AlInZnS₄ in I4̄; DFT-HSE06; calculated VBM–CBM gap: 3.39 eV
VLiO₂ in P6₃/mmc; LDA+U; calculated VBM–CBM gap: 0.90 eV
Al₃AgAs₂Te₂ in P4̄m2, +1.6% biaxial strain in the (100) plane, other dimensions held; r²SCAN+D3(BJ); calculated VBM–CBM gap: 1.12 eV
Ag₂Cs₃Cl in P4/mmm; DFT-r2SCAN; calculated VBM–CBM gap: 0.43 eV